Crystal  Symmetry  System  Functional  σ_true at 18% tensile strain [GPa]  σ_true at 21% tensile strain [GPa]
Al (aluminum)  Fm-3m, #225  under uniaxial strain perpendicular to (100), in-plane lattice parameters fixed  RPBE  10.1  10.7